Computed values

AlInGa6Sb8 (space group F-43m); r2SCAN meta-GGA; ΔH_f: -0.22 eV atom⁻¹
TiSe (space group Pnma); PET-OMAD-S (machine-learned potential); ΔH_f: -1.22 eV atom⁻¹ [measured: TiSe (phase not stated): formation enthalpy = -222 kJ/mol (298.15 K, provisional value, uncertainty 42 kJ/mol, phase homogeneity range uncertain, calorimetry)]
Hf3Mo2WN6 (space group P-62m, no. 189); MACE-MPA-0 (machine-learned potential) (remark: doubtful: it relaxed to a cell whose proportions differ from the given one's by over 8%); ΔH_f: -0.90 eV atom⁻¹
Sb2Se2Te (space group R-3m, no. 166), two-dimensional structure, 1L; SevenNet-l3i5+D3(BJ) (machine-learned potential); ΔH_f: -0.13 eV atom⁻¹